Formula, Space group, Case, Functional, Remark, Result
In2Ga2N3As, Cm, -, DFT-PBEsol, -, aggregate shear-wave velocity VS 2.636 km/s; Debye temperature from elastic constants 349.6 K
MgZnCdS3, P1, -, MACE-MPA-0 (machine-learned potential), -, Hill shear modulus 21.65 GPa; isotropic Young's modulus in the Voigt–Reuss–Hill (VRH) scheme 57.82 GPa; ν_VRH 0.335; isotropic aggregate VP 4.938 km/s; aggregate shear-wave velocity VS 2.458 km/s; Debye temperature from elastic constants 288.6 K
Sr4Zn, I4/mmm, -, PET-OMAD-S (machine-learned potential), -, bulk modulus B 15 GPa
CaZnMg2O4, Pmm2, -, r2SCAN+D3(BJ)-ATM, -, volume 10.5 Å^3/atom
ScGeSbTe4, R3m, "+3% biaxial strain in the (0001) plane, other dimensions held", rVV10, -, lowest optical phonon frequency at Γ (imaginary shown as negative) 28.15 1/cm
InAl2GaAsBi3, Pm, at a pressure of 2 GPa, DFT-HSE06, -, calculated E_gap 0.00 eV
In8PAs5Sb2, R3m, -, DFT-PBEsol, -, volume 29.4 Å^3/atom
Rb2AuBr, R-3m, -, DFT-HSE06, -, formation energy -1.06 eV per atom
MgPb2I6, C2/m, "ε_[010] = +1.5%, uniaxial", HSE12s, -, calculated direct band gap 3.343 eV
MoCr2Al, Fm-3m, -, PET-OMat-S (machine-learned potential), -, bulk modulus B 152 GPa
Pt2LiB, P-3m1, -, DFT-HSE06, -, volume 13.5 Å^3/atom
CsBaCO3F, P-6m2, -, DFT-PBEsol, doubtful, directionally averaged hole effective mass (harmonic mean) 4.654 m0